Computed values

PBE gives MoReS<sub>4</sub> in P-6m2 (at p = 1 GPa) a calculated E<sub>g</sub> of 0.00 eV.
PBEsol predicts that filled skutterudite CeRu4P12 (at 8 GPa) (remark: doubtful: the gap is so narrow that the bands may be crossed or inverted) has a calculated E<sub>g</sub> of 0.04 eV. Experiment gives CeRu4P12 (filled skutterudite, Im-3) at ambient pressure a band gap of 0.09 eV (resistivity).
HSE06+D3(BJ) predicts that GeSiO4 in C2/m has a calculated E<sub>g</sub> of 5.03 eV.
PBEsol gives CdZnGe<sub>2</sub>O<sub>6</sub> in R3 (lattice parameters set to CdZnSn<sub>2</sub>O<sub>6</sub> values) a calculated E<sub>g</sub> of 0.87 eV.